With PBEsol, we obtain for Co2Pt4CuAl(010) surface (Cm) (4.1 Å thin film) a surface energy of 2.22 J m⁻².
With PET-OMat-S (machine-learned potential), we obtain for IrCo2Ni2Al5(110) surface (P4mm) (6.1 Å thin film) a surface energy of 1.76 J m⁻².